Formula, Space group, Theory, Result
Ga₃Sr₃SbSi₂O₁₄, "P321, #150", r2SCAN, zz component of the Si electric-field-gradient tensor in its principal axis system -2.53 ×10²¹ V/m²; asymmetry parameter of the electric field gradient at Si 0.00
VCsAt₃, "P6₃/mmc, #194", r²SCAN+rVV10, zz component of the Cs electric-field-gradient tensor in its principal axis system 2.69 ×10²¹ V/m²; asymmetry parameter of the electric field gradient at Cs 0.00; magnitude of CQ(Cs) 0.223 MHz; highest-frequency Cs NQR line 0.048 MHz; zz component of the V electric-field-gradient tensor in its principal axis system -0.167 ×10²¹ V/m²; asymmetry parameter of the electric field gradient at V 0.05
ZnAu₄Nb, "P4/mmm, #123", r2SCAN, zz component of the Nb electric-field-gradient tensor in its principal axis system 4.24 ×10²¹ V/m²; asymmetry parameter of the electric field gradient at Nb 0.00; magnitude of CQ(Nb) 32.8 MHz; highest-frequency Nb NQR line 5.47 MHz; zz component of the Zn electric-field-gradient tensor in its principal axis system -0.71 ×10²¹ V/m²; asymmetry parameter of the electric field gradient at Zn 0.00
Zr₂PdAgF₁₁, "C2/m, #12", r2SCAN, zz component of the Ag electric-field-gradient tensor in its principal axis system 8.17 ×10²¹ V/m²; asymmetry parameter of the electric field gradient at Ag 0.06; zz component of the Zr electric-field-gradient tensor in its principal axis system 6.39 ×10²¹ V/m²; asymmetry parameter of the electric field gradient at Zr 0.92; magnitude of CQ(Zr) 27.2 MHz; highest-frequency Zr NQR line 7.28 MHz
Y6Ge2As3Te, C2/m, r²SCAN+rVV10, zz component of the Ge electric-field-gradient tensor in its principal axis system 7.45 ×10²¹ V/m²; asymmetry parameter of the electric field gradient at Ge 0.40; magnitude of CQ(Ge) 35.3 MHz; highest-frequency Ge NQR line 5.81 MHz; zz component of the Te electric-field-gradient tensor in its principal axis system 2.35 ×10²¹ V/m²; asymmetry parameter of the electric field gradient at Te 0.33
Cd₂Cs₃Br₂Cl₅, "I4/mmm, #139", r²SCAN+rVV10, zz component of the Cd electric-field-gradient tensor in its principal axis system -2.33 ×10²¹ V/m²; asymmetry parameter of the electric field gradient at Cd 0.00; zz component of the Br electric-field-gradient tensor in its principal axis system 17.1 ×10²¹ V/m²; asymmetry parameter of the electric field gradient at Br 0.00; magnitude of CQ(Br) 128 MHz; highest-frequency Br NQR line 63.8 MHz
Ag₉Ti, "C2/m, #12", r2SCAN, zz component of the Ti electric-field-gradient tensor in its principal axis system 2.44 ×10²¹ V/m²; asymmetry parameter of the electric field gradient at Ti 0.55; magnitude of CQ(Ti) 14.5 MHz; highest-frequency Ti NQR line 3.02 MHz
SnY₃Te₂, "Immm, #71", r²SCAN+rVV10, zz component of the Sn electric-field-gradient tensor in its principal axis system 3.74 ×10²¹ V/m²; asymmetry parameter of the electric field gradient at Sn 0.59; zz component of the Te electric-field-gradient tensor in its principal axis system -2.76 ×10²¹ V/m²; asymmetry parameter of the electric field gradient at Te 0.44